Simulation summary

Within rev-vdW-DF2, the elementary step BHOH* + * → BOH* + H* on Ru(0001) is found to have a B-H bond length in the transition state (breaking bond) of 1.82 Å, an absolute value of the transition-state imaginary frequency, frozen slab of 198 cm^-1, a total net Bader charge of the adsorbed species in the TS geometry of -0.01 e and a ZPE difference between transition state and initial state of -0.04 eV. the surface reaction BH3(ads) + Cl(ads) → BH2(ads) + HCl(ads) on Mo(321) was studied in rev-vdW-DF2 (remark: the barrier may be too low, as DFT didn't follow the whole path), where its B-H bond length in the transition state (breaking bond) equals 3.06 Å, its length of the forming H-Cl bond in the transition state equals 1.32 Å, its absolute value of the transition-state imaginary frequency, frozen slab equals 184 cm^-1, its total net Bader charge of the adsorbed species in the TS geometry equals -0.74 e and its ZPE difference between transition state and initial state equals -0.06 eV.